Computed values

## BN, 2D slab, biaxial in-plane strain ε = +1%
PBEsol results
remark: without LO-TO splitting
highest zone-center phonon: 1305 cm-1